Calculated properties

Formula	Symmetry	System	Method	Remark	Most positive stable charge [e]	Minimum stable charge state [e]
rutile GeO2	P42/mnm	Si on O's site	hybrid DFT (HSE06)	a further charge may be stable	4	0.00
zinc-blende BP	-	Mg_B	DD-RSH-CAM	this method missed its lab check	1	-1
wurtzite GaN	P63mc	Si_N	DD-RSH-CAM	a further charge may be stable; this method missed its lab check	5	-1
GeAsSe	Pnna	interstitial C	hybrid DFT (HSE06)	a lower state may be missing; a further charge may be stable; this method missed its lab check	1	-2